First-principles data

[PBE+D3(BJ)] trigonal MoWSe2Te2 (P3m1), under +4.5% shear between [11-20] and [0001] (remark: doubtful: the differences between the cells may be largely numerical noise or rounding): effective mass of electrons = 0.47 m₀
[PBE+D3(BJ)] monoclinic Al4P3As (Cm) (remark: doubtful): effective mass of electrons = 0.32 m₀
[GFN1-xTB (tight binding)] orthorhombic GeSi3 (Pmn21), +1.5% equibiaxial strain in (001) (remark: doubtful: the gap is so narrow that the bands may be inverted): effective mass of electrons = 0.34 m₀
[r2SCAN] monoclinic potassium hexachlorostannate(IV), +1.6% equibiaxial strain in (010): effective mass of electrons = 0.78 m₀
[PBE] monoclinic magnesium metasilicate (C2/m), ε = +2.25% along [010], all other strain components zero: effective mass of electrons = 0.42 m₀
[PBEsol] cubic sodium hexafluoroarsenate(V) (Fm-3m): effective mass of electrons = 0.94 m₀
[r2SCAN] cubic La2O3 (Ia-3): effective mass of electrons = 0.69 m₀
[r2SCAN] orthorhombic PbAg2GeSe4 (Ama2): effective mass of electrons = 0.37 m₀
[r2SCAN] Zn2SSe (P3m1), +1.5% biaxial strain in the (0001) plane: effective mass of electrons = 0.17 m₀
[PBEsol] In8GeSiO16 (P-1): effective mass of electrons = 0.22 m₀
[PBE+D3(BJ)] orthorhombic W2SSe3 (Pmn21) (remark: doubtful): effective mass of electrons = 0.46 m₀
[PBE] Ga5In3N8 (P3m1): effective mass of electrons = 0.06 m₀
[PBE] tetragonal tungstic oxide (P-421m) (remark: doubtful): effective mass of electrons = 0.36 m₀; vs measured: WO3 (P21/c): electron mass = 0.9 m_e (298 K, approximate value)
[TPSS] monoclinic SnSiO4 (P21/c), ε = +2% along [100], all other strain components zero: effective mass of electrons = 0.27 m₀
[PBE] orthorhombic ZnCd2MgO4 (Amm2): effective mass of electrons = 0.12 m₀
[PBE] monoclinic hafnium dioxide (P21/c), +2% biaxial strain in (001), no Poisson relaxation: effective mass of electrons = 1.58 m₀
[PBEsol] ScLaGeI2, two-dimensional crystal, with the lattice vectors of LaYGeI2: effective mass of electrons = 0.33 m₀
[BLYP] cubic cesium lead tribromide (Pm-3m): effective mass of electrons = 0.22 m₀
[r2SCAN] monoclinic AlGaIn2O6 (Cm), -2% equibiaxial strain in (001): effective mass of electrons = 0.26 m₀
[PBEsol] orthorhombic TiSnO3 (Amm2): effective mass of electrons = 0.96 m₀
[PBE] orthorhombic MoW2O9 (Cmmm), uniaxial strain ε = +0.8% along [001] (remark: doubtful: the gap is so narrow that the bands may be inverted): effective mass of electrons = 0.23 m₀
[GLLB-SC] SnPbO2, two-dimensional crystal, +1.6% in-plane biaxial strain: effective mass of electrons = 0.58 m₀
[GFN1-xTB (tight binding)] monoclinic B6N5P (Cm), +1.2% equibiaxial strain in (001): effective mass of electrons = 1.69 m₀
[PBEsol] tetragonal SnHfPb2O6 (I4mm): effective mass of electrons = 0.32 m₀